Calculated properties

formula & space group & case & theory & result \\
\hline
orthorhombic Hf$_{3}$ZnO & Cmcm, no. 63 & - & r²SCAN & atomic volume 16.1 Å^3/atom \\
Ni2InNbO6 & R3 & gap: HSE06, wavelength: 589, thickness: 500 & an independent-particle absorption spectrum (r²SCAN+U, shifted to HSE06's gap) & theoretical blueshift of the optical absorption onset from the electronic band gap 0.40 eV; refractive index n (λ = 589 nm) 2.22; birefringence value (Δn) at λ = 589 nm 0.066 \\
hexagonal SrGa$_{12}$O$_{19}$ & P6$_{3}$mc, no. 186 & - & r²SCAN & κ-weighted median phonon MFP (r2SCAN, BTE, 300 K) 3.3 nm; four-phonon scattering fraction for heat-carrying modes at 300 K from the Boltzmann transport equation with r2SCAN 10.2 % \\
orthorhombic BiSbSe$_{3}$ & Pnma, no. 62 & - & HSE06 & hole Fermi surface complexity factor (HSE06) 3.2; smallest principal hole effective mass (HSE06) 0.89 m0; HSE06 hole effective mass along the heaviest direction 1.90 m0; minimum same-k energy spacing between the topmost valence band and the next near the valence band maximum in HSE06 0.00 eV; assured N$_{v}$*K* for holes (HSE06) 3.2; assured valence-band density of states effective mass at the HSE06 level 2.79 m0 \\